Simulation summary

At the TASK level, ScBr2Cl (C2/m) shows a calculated smallest vertical gap minus fundamental gap at the TASK level of 0.02 eV.

At the TASK level, Mg2In2SeS4 (P-3m1) shows a calculated smallest vertical gap minus fundamental gap at the TASK level of 0.00 eV.

According to TASK, GaAlSi2As2 (Pmn21) has a calculated smallest vertical gap minus fundamental gap at the TASK level of 0.00 eV.

According to TASK, GaAl6Sb7 (P63) has a calculated smallest vertical gap minus fundamental gap at the TASK level of 0.00 eV.

According to TASK, LiSc2InS4 (R-3m) has a calculated smallest vertical gap minus fundamental gap at the TASK level of 0.83 eV.

According to TASK, Fe2RuS6 (P-3) has a calculated smallest vertical gap minus fundamental gap at the TASK level of 0.07 eV.

At the TASK level, AgCuZnSiTe4 (Pc) shows a calculated smallest vertical gap minus fundamental gap at the TASK level of 0.04 eV.

According to TASK, AgThNTe (P4/nmm) has a calculated smallest vertical gap minus fundamental gap at the TASK level of 0.05 eV.